DFT results

compound; symmetry; case; method; remark; result
hexagonal Cs1 I3 Mg1; P63/mmc; (10-10) surface plane, 14.1 Å thick; DFT (r2SCAN); -; E_surf 0.08 J/m^2
LaYGa2; P4/mmm; (110) surface, 5.1 Å film; optPBE-vdW; -; density of states within about 0.2 eV of the Fermi energy 0.917 states/eV per atom
orthorhombic F7 In1 K1 Tl1; Amm2; -; hybrid DFT (HSE06); -; ΔH_f -2.42 eV/atom
monoclinic Mo3 S2 Te6 W1; Pm; niobium incorporated on the molybdenum sublattice (Nb_Mo) (site 3 of 3), substituted fraction x = 1/6; r²SCAN+D3(BJ); -; "unit cell dimension a 6.225 Å; lattice constant b 3.417 Å; lattice parameter c 13.51 Å; mean distance between the dopant and its 8 nearest neighbours 2.738 Å; ΔV/V (per-atom volumes) 0.480 %"
monoclinic Al1 In3 N10 Sc4 Y2; C2; -; SevenNet-0 (machine-learned potential); -; "VRH shear modulus G 81.64 GPa; isotropic Young's modulus in the Voigt–Reuss–Hill (VRH) scheme 211.5 GPa; max. Γ phonon freq. (computed cell) 600.0 cm^-1; ΔE_mix vs. C2/m YSc2In2N5 and C2/m YSc2Al2N5 8.241 meV/atom; ν_H 0.295; longitudinal sound velocity v_l (polycrystalline) 6.933 km/s"
trigonal At1 Fr1 Mn1 O6; P312; -; r²SCAN+rVV10; not the ground state; maximum spin magnetic moment on a single atom 2.552 μB
Ca3MgAg2Tl6Al3; F222; -; DFT (r2SCAN); -; "crystal density 7.385 g/cm3; average nearest-neighbor distance ⟨d_NN⟩ 2.931 Å; unit cell dimension a 6.289 Å; lattice constant b 12.68 Å; lattice parameter c 18.80 Å; mean interatomic distance between magnesium and its 8 nearest neighbouring atoms 2.985 Å"
trigonal Pt3 Se1 Te5; P31m; (10-10) surface plane, 18.1 Å thick; SG4; doubtful: it includes the strain energy of another functional's geometry; E_surf 0.88 J/m^2
trigonal Au2 Bi3 Cu4 Sn3; P3m1; neutral copper vacancy (V_Cu) (site 1 of 4), 36-atom simulation cell, with respect to the elemental phases; r²SCAN+SOC; -; E_f 0.08 eV
SrAg2Bi2; P4/nmm; (100) surface, 4.7 Å film; DFT (r2SCAN); doubtful; work function φ 3.60 eV
monoclinic Cu2 Ge1 O4; C2/c; boron incorporated on the germanium sublattice (B_Ge), substituted fraction x = 1/4; DFT (r2SCAN); -; substitution energy 0.51 eV
stannite Cu2HgSiTe4; -; platinum incorporated on the silicon sublattice (Pt_Si), substituted fraction x = 1/5; DFT (r2SCAN); -; "unit cell dimension a 6.107 Å; lattice parameter c 11.98 Å; mean distance between the dopant and its 4 nearest neighbours 2.594 Å; ΔV/V (per-atom volumes) -0.294 %"